With the study of doping limits (r2SCAN, against HSE06's band edges), we obtain for Na₈Mg₉Al₆SiP₁₆ [P1, triclinic] a p-type Fermi-level pinning energy above the valence-band maximum of 0.82 eV, an n-type doping limit below the CBM of 0.94 eV and a minimum of the electron and hole doping limits of 0.82 eV. With the study of doping limits (r2SCAN+rVV10, against HSE06's band edges), we obtain for WBSe₃ [R3m, rhombohedral] a p-type Fermi-level pinning energy above the valence-band maximum of -2.22 eV and an n-type doping limit below the CBM of -0.56 eV. With the study of doping limits (r2SCAN+rVV10, against HSE06's band edges), we obtain for GeSi₅ [Pbam, orthorhombic] a p-type Fermi-level pinning energy above the valence-band maximum of -0.78 eV and an n-type doping limit below the CBM of -0.73 eV. With the study of doping limits (r2SCAN+rVV10, against HSE06's band edges), we obtain for Cs2CdSe2 [Ibam] a p-type Fermi-level pinning energy above the valence-band maximum of 0.17 eV and an n-type doping limit below the CBM of 0.32 eV. With the study of doping limits (r2SCAN, against HSE06's band edges), we obtain for La3AgO6 [P2/m] a p-type Fermi-level pinning energy above the valence-band maximum of 1.01 eV. Calculations on HgCdP₄ [Pc, monoclinic] with the study of doping limits (r2SCAN+rVV10, against HSE06's band edges) yield a p-type Fermi-level pinning energy above the valence-band maximum of -0.21 eV. With the study of doping limits (r2SCAN+rVV10, against HSE06's band edges), we obtain for WMoTe₄ [Pm, monoclinic] a p-type Fermi-level pinning energy above the valence-band maximum of -0.92 eV and an n-type doping limit below the CBM of -0.59 eV. With the study of doping limits (r2SCAN+rVV10, against HSE06's band edges), we obtain for Sc₂Si₂Te₃Se₂S [P1, triclinic] a p-type Fermi-level pinning energy above the valence-band maximum of 0.31 eV and an n-type doping limit below the CBM of -0.33 eV. Calculations on KYHgTe3 [Cmcm] with the study of doping limits (r2SCAN+rVV10, against HSE06's band edges) yield a p-type Fermi-level pinning energy above the valence-band maximum of -0.22 eV and an n-type doping limit below the CBM of 0.47 eV. With the study of doping limits (r2SCAN, against HSE06's band edges), we obtain for zinc-blende BP [F-43m] a p-type Fermi-level pinning energy above the valence-band maximum of -0.94 eV and an n-type doping limit below the CBM of -1.03 eV. Calculations on Na₂Mg₅Al₄P₈ [P1, triclinic] with the study of doping limits (r2SCAN, against HSE06's band edges) yield a p-type Fermi-level pinning energy above the valence-band maximum of 1.84 eV, an n-type doping limit below the CBM of 1.26 eV and a minimum of the electron and hole doping limits of 1.26 eV. With the study of doping limits (r2SCAN, against HSE06's band edges), we obtain for AgZn₂AlO₄ [Pmn2₁, orthorhombic] a p-type Fermi-level pinning energy above the valence-band maximum of 1.10 eV, an n-type doping limit below the CBM of 0.24 eV and a minimum of the electron and hole doping limits of 0.24 eV. With the study of doping limits (r2SCAN, against HSE06's band edges), we obtain for BaCaSiO₄ [Pnma, orthorhombic] a p-type Fermi-level pinning energy above the valence-band maximum of 0.67 eV and an n-type doping limit below the CBM of 0.11 eV. Calculations on Cs2Ge2O3 [I213] with the study of doping limits (r2SCAN, against HSE06's band edges) yield a p-type Fermi-level pinning energy above the valence-band maximum of -0.32 eV and an n-type doping limit below the CBM of 0.67 eV. With the study of doping limits (r2SCAN+rVV10, against HSE06's band edges), we obtain for Zn7BeSe8 [F-43m] a p-type Fermi-level pinning energy above the valence-band maximum of -0.51 eV, an n-type doping limit below the CBM of 0.35 eV and a larger of the doping-limit offsets EC − E_lim(n) and E_lim(p) − EV of 0.35 eV. Calculations on Pt₃SbP₅ [P3, trigonal] with the study of doping limits (r2SCAN, against HSE06's band edges) yield a p-type Fermi-level pinning energy above the valence-band maximum of -1.01 eV and an n-type doping limit below the CBM of -0.49 eV. With the study of doping limits (r2SCAN+rVV10, against HSE06's band edges), we obtain for CdSb₂O₆ [P321, trigonal] a p-type Fermi-level pinning energy above the valence-band maximum of 1.72 eV and an n-type doping limit below the CBM of -1.43 eV. With the study of doping limits (r2SCAN, against HSE06's band edges), we obtain for chalcopyrite ZnSnAs₂ [I4̄2d, tetragonal] a p-type Fermi-level pinning energy above the valence-band maximum of -0.25 eV and an n-type doping limit below the CBM of -0.41 eV. Calculations on ZnIn₂SnN₄ [Pmn2₁, orthorhombic] with the study of doping limits (r2SCAN, against HSE06's band edges) yield a p-type Fermi-level pinning energy above the valence-band maximum of 1.35 eV and an n-type doping limit below the CBM of -1.04 eV. Calculations on BiRuS [P21/c] with the study of doping limits (r2SCAN, against HSE06's band edges) yield a p-type Fermi-level pinning energy above the valence-band maximum of -0.45 eV and an n-type doping limit below the CBM of -0.83 eV. Calculations on In6MoO12 [R-3] with the study of doping limits (r2SCAN, against HSE06's band edges) yield a p-type Fermi-level pinning energy above the valence-band maximum of 2.30 eV and an n-type doping limit below the CBM of 0.21 eV. Calculations on GaAlTe₂ [P6̄m2, hexagonal] with the study of doping limits (r2SCAN+rVV10, against HSE06's band edges) yield a p-type Fermi-level pinning energy above the valence-band maximum of -0.78 eV. With the study of doping limits (r2SCAN+rVV10, against HSE06's band edges), we obtain for β-InSe [P6₃/mmc, hexagonal] a p-type Fermi-level pinning energy above the valence-band maximum of -0.47 eV and an n-type doping limit below the CBM of -0.83 eV. With the study of doping limits (r2SCAN, against HSE06's band edges), we obtain for ZrCuSiAs-type LaZnAsO a p-type Fermi-level pinning energy above the valence-band maximum of -0.82 eV and an n-type doping limit below the CBM of 0.22 eV. With the study of doping limits (r2SCAN, against HSE06's band edges), we obtain for LiBC [P63/mmc] a p-type Fermi-level pinning energy above the valence-band maximum of -0.62 eV and an n-type doping limit below the CBM of -1.00 eV. Calculations on Li₄Sr₂BiSbI₂ [R3m, rhombohedral] with the study of doping limits (r2SCAN+rVV10, against HSE06's band edges) yield a p-type Fermi-level pinning energy above the valence-band maximum of 0.45 eV and an n-type doping limit below the CBM of -0.24 eV. Calculations on TlInP₂ [I4̄2d, tetragonal] with the study of doping limits (r2SCAN, against HSE06's band edges) yield a p-type Fermi-level pinning energy above the valence-band maximum of -0.10 eV and an n-type doping limit below the CBM of -1.20 eV. Calculations on GeSi₇ [P6₃mc, hexagonal] with the study of doping limits (r2SCAN, against HSE06's band edges) yield a p-type Fermi-level pinning energy above the valence-band maximum of -1.55 eV and an n-type doping limit below the CBM of -1.22 eV. With the study of doping limits (r2SCAN, against HSE06's band edges), we obtain for Cu2SiSe2S [Cmc21] a p-type Fermi-level pinning energy above the valence-band maximum of -0.51 eV and an n-type doping limit below the CBM of 1.04 eV. With the study of doping limits (r2SCAN+rVV10, against HSE06's band edges), we obtain for Cs₂NdDySe₂S₂ [Pm, monoclinic] a p-type Fermi-level pinning energy above the valence-band maximum of -0.28 eV, an n-type doping limit below the CBM of -0.95 eV and a larger of the doping-limit offsets EC − E_lim(n) and E_lim(p) − EV of -0.28 eV. Calculations on SnSiO₄ [I4₁/amd, tetragonal] with the study of doping limits (r2SCAN, against HSE06's band edges) yield a p-type Fermi-level pinning energy above the valence-band maximum of 1.66 eV and an n-type doping limit below the CBM of -1.06 eV. Calculations on YCuOS [P4/nmm, tetragonal] with the study of doping limits (r2SCAN, against HSE06's band edges) yield a p-type Fermi-level pinning energy above the valence-band maximum of -0.19 eV and an n-type doping limit below the CBM of 1.78 eV.